Calculated properties

formula, space group, theory, remark, result, experiment
ordered Hf0.5Ti0.5B, P21/m, r²SCAN, -, formation energy -0.79 eV per atom, -
CsHgBrCl2, P3221, r2SCAN+rVV10, -, density 4.93 g/cm³; energy above competing phases 8 meV/atom; cohesive energy 2.51 eV/atom, -
Mg2Li4ON2, R3m, HISS, -, computed band gap by HISS 3.15 eV; computed excess of the least direct gap over the band gap by HISS 0.00 eV, -
LaLuBiO2, C2/m, r2SCAN+rVV10, -, density 8.81 g/cm³; energy above competing phases 41 meV/atom; cohesive energy 6.33 eV/atom; states at Fermi level 0.14 per eV per atom, -
molybdic anhydride, R3c, DD-r2SCANH with spin-orbit coupling, -, computed band gap 4.20 eV, MoO3 (Pnma): band gap = 2.9 eV
La4SiTe3, I4/mmm, r²SCAN, -, phonon-limited resistivity at 300 K along the best direction in r2SCAN 26.60 μΩ cm, -
Li3Th(CN2)3(N3), R-3m, HSE06, -, computed least direct gap 4.94 eV, -
phosphoryl nitride, P32, HSE06, -, computed least direct gap 7.42 eV, -
CrCsF7, R3, r2SCAN+rVV10, -, computed band gap 1.46 eV, -
PaO5I, Pna21, PBEsol, -, density 7.73 g/cm³, -
PtPdMg6, P4/mmm, r²SCAN, -, formation energy -0.45 eV per atom, -
strontium tetrafluoroberyllate, Pna21, r²SCAN, without LO-TO splitting, highest zone-center phonon frequency 947 cm⁻¹, -